Simulation summary

theta-Al<sub>2</sub>O<sub>3</sub>, substitutional Zr impurity at the Al site (ZrAl) (4-fold site), 1 in every 12 substituted by MACE-MPA-0 (machine-learned potential) → energy of substitution 1.02 eV
TiMoAg2Al4 (space group P4/mmm), tantalum-for-molybdenum substitution (TaMo), 1 in 4 by PBEsol → energy of substitution 0.39 eV
BaPbSSe (space group R3m), substitutional K impurity at the Ba site (KBa), 1 in every 7 substituted by MACE-MPA-0 (machine-learned potential) → energy of substitution 1.66 eV
GeSi3C4 (space group P3m1), B substituting for C (site 4 of 4), 1 in 16 by PBE → energy of substitution 1.92 eV
Ti<sub>5</sub>C<sub>2</sub>N<sub>3</sub> (space group C2/m), substitutional vanadium impurity at the Ti site (next to 4 C and 2 N), 1 in every 15 substituted by PBE → energy of substitution 1.05 eV
CdI2-type ZrTe<sub>2</sub>, substitutional Cl impurity at the Te site (ClTe), 1 in every 18 substituted by PBE+D3(BJ) → energy of substitution -1.11 eV
GaAl4As3Sb2 (space group Cm), In substituting for Al (next to 3 As and 1 Sb), 1 in 12 by PBEsol → energy of substitution 0.33 eV
Nb2WMoS8 (space group Pmm2), P substituting for S (next to 1 Nb and 2 W), 1 in 16 by r²SCAN+D3(BJ) → energy of substitution 2.06 eV
SnSeO<sub>4</sub> (space group Pnma), substitutional In impurity at the Sn site (InSn), 1 in every 4 substituted by BLYP (remark: doubtful: it includes the strain energy of another functional's geometry) → energy of substitution 0.92 eV
SnGe4 (space group Cm), Sb substituting for Sn (site 2 of 2), 1 in 6 by LDA → energy of substitution 0.64 eV
ZrSiC<sub>2</sub> (space group P3m1), substitutional N impurity at the C site (NC) (site 2 of 6), 1 in every 24 substituted by PBEsol → energy of substitution -1.24 eV
In4GaAlP6 (space group P1), Pb substituting for In (site 1 of 4), 1 in 16 by PBEsol (remark: doubtful) → energy of substitution 1.54 eV
SiO<sub>2</sub> (space group P1), substitutional Ag impurity at the Si site (AgSi) (site 4 of 4), 1 in every 8 substituted by PBEsol (remark: doubtful: it includes the strain energy of another functional's geometry) → energy of substitution 11.62 eV
ZrWAlC (space group P-6m2), Nb substituting for Zr, 1 in 8 by PBEsol → energy of substitution 0.20 eV
PtBiTe (space group P2<sub>1</sub>3), substitutional Cl impurity at the Te site (ClTe), 1 in every 8 substituted by LDA (remark: doubtful: it includes the strain energy of another functional's geometry) → energy of substitution -0.05 eV
Pb<sub>3</sub>S<sub>2</sub>Se (space group I4/mmm), substitutional I impurity at the S site (IS), 1 in every 10 substituted by AM05 (remark: doubtful: it includes the strain energy of another functional's geometry) → energy of substitution 0.55 eV
ScAlO<sub>3</sub> (space group R32), substitutional Zn impurity at the Al site (ZnAl), 1 in every 8 substituted by SevenNet-0 (machine-learned potential) → energy of substitution 4.92 eV
SiC (space group P3m1), P substituting for C (site 5 of 5), 1 in 20 by PET-OMat-S (machine-learned potential) → energy of substitution 1.75 eV
In<sub>4</sub>Te<sub>3</sub> (space group R-3m), substitutional Sb impurity at the In site (SbIn) (next to 6 Te), 1 in every 16 substituted by r2SCAN → energy of substitution 0.70 eV
TiMo<sub>3</sub>Al<sub>2</sub>C<sub>2</sub> (space group P3m1), substitutional B impurity at the C site (BC) (next to 3 Mo and 3 Ti), 1 in every 8 substituted by PET-OMat-S (machine-learned potential) → energy of substitution 0.57 eV
Ca2ZnGe3H2 (space group Pm), Li substituting for Ca (site 1 of 2), 1 in 8 by PBE → energy of substitution 1.50 eV
MgZnSn<sub>2</sub>O<sub>6</sub> (space group R3), substitutional Ga impurity at the Zn site (GaZn), 1 in every 4 substituted by PET-OMat-S (machine-learned potential) → energy of substitution -0.20 eV
Ag2PdP2O7 (space group C2/c), F substituting for O (site 2 of 4), 1 in 14 by PBE (remark: doubtful) → energy of substitution 1.29 eV
AlB<sub>5</sub>N<sub>6</sub> (space group R3), substitutional O impurity at the N site (ON) (site 1 of 4), 1 in every 24 substituted by PBEsol → energy of substitution 1.27 eV
beta-Si<sub>3</sub>N<sub>4</sub> (space group P6<sub>3</sub>/m), substitutional S impurity at the N site (SN) (site 2 of 2), 1 in every 16 substituted by LDA (remark: doubtful: it includes the strain energy of another functional's geometry) → energy of substitution 5.42 eV
GaAlN<sub>2</sub> (space group Pmc2<sub>1</sub>), substitutional B impurity at the Ga site (BGa), 1 in every 8 substituted by MACE-MPA-0 (machine-learned potential) → energy of substitution 0.58 eV
MoSiC2 (space group P-4m2), Nb substituting for Mo, 1 in 8 by PBE (remark: doubtful: it includes the strain energy of another functional's geometry) → energy of substitution -0.78 eV
ilmenite-type MgSnO<sub>3</sub> (space group R-3), substitutional Ga impurity at the Mg site (GaMg), 1 in every 8 substituted by LDA (remark: doubtful: it includes the strain energy of another functional's geometry) → energy of substitution 3.12 eV
SnSi3Ge4 (space group P3m1), P substituting for Ge (site 3 of 4), 1 in 16 by SevenNet-l3i5 (machine-learned potential) → energy of substitution 0.12 eV
InAlS<sub>3</sub> (space group R32), substitutional Zn impurity at the In site (ZnIn), 1 in every 6 substituted by PET-OMat-S (machine-learned potential) → energy of substitution 0.50 eV
Co<sub>3</sub>Sn<sub>2</sub>S<sub>2</sub> (space group R-3m), substitutional Ge impurity at the Sn site (GeSn) (6-fold site), 1 in every 8 substituted by PBEsol → energy of substitution 0.43 eV
Bi3SbTe6 (space group R3m), Ge substituting for Bi (site 2 of 3), 1 in 12 by LDA (remark: doubtful: it includes the strain energy of another functional's geometry) → energy of substitution 0.52 eV